Calculated properties

Task: estimate the HSE06 ΔSCF on r2SCAN geometries result for Hf on La's site next to a vacancy of O in hexagonal La2O3 (space group P-3m1) (charge +1, on the O site with 6 La at 2.73 Å, atom: Hf with 5 O at 2.04 to 2.20 Å, part of the defect) (remark: such values missed their lab check, which had only other elements; the frozen core may make Hf's shifts 10 to 20% too large).
Answer: Hf 4f BE shift referenced to the hafnium-on-lanthanum defect with charge +1 -0.52 eV

Q: What does PBEsol ΔSCF on HSE06 geometries give for a Hf atom (bonded to 5 O at 1.95 to 2.20 Å and 1 H at 2.02 Å; bonded to the added H; 0.8 Å into the amorphous HfO2 from the interface) at an O vacancy with added H (charge +1; 1.2 Å into the amorphous HfO2 from the interface) in a stack of non-crystalline HfO2 layer over a non-crystalline SiO2 underlayer (remark: atoms' shifts narrowly missed their lab check; one small model of the interface; the frozen core made Hf's shifts 21% too large in test molecules)?
A: The Hf 4f XPS peak shift toward higher binding energy from the average position inside the amorphous HfO2 before the defect is introduced is 0.29 eV, the Hf 4f core-level shift in the initial-state approximation, relative to the average for atoms inside the amorphous HfO2 in the absence of the defect is 0.18 eV and the Hf 4f CLS, screening part (ref. mean line inside defect-free a-HfO2) is 0.11 eV.